{"compound": "Nb7IrBa8K8S32", "space_group": "Pm", "method": "r²SCAN", "theoretical band-gap energy [eV]": 1.0}
{"compound": "KMg6AlGe3O13(OH)F", "space_group": "P-1", "method": "r²SCAN", "cell volume per atom [Å³/atom]": 12}
{"compound": "SmLiS2", "space_group": "C2/m", "method": "DD-r²SCANH", "remark": "4f levels left out", "theoretical band-gap energy [eV]": 3.0}
{"compound": "Li2PbO2", "space_group": "C2/c", "method": "r²SCAN", "total magnetic moment per atom [Bohr magnetons per atom]": 0.0}